r²SCAN ΔSCF on r²SCAN+rVV10 geometries run on surface-fluorinated α-Al₂O₃(0001) bearing 15.3 bridge-bonded F per nm², surface Al atom (bonded to 2 F and 3 O, and to N of the adsorbate; 0.8 Å below the adsorbate-free surface's top heavy atom; one of 2 alike) beside reacted NH (turned into FHN (with F from the slab, on Al)), surface coverage 0.73 nm⁻² (remark: its lab check passed, but had no case like this; its calibration, in a metal, may not carry over; other products may be lower) finished: binding energy E_b of the aluminum 2p3/2 level with respect to the vacuum level of the surface without adsorbates (calibrated to one measured line) = 81.22 eV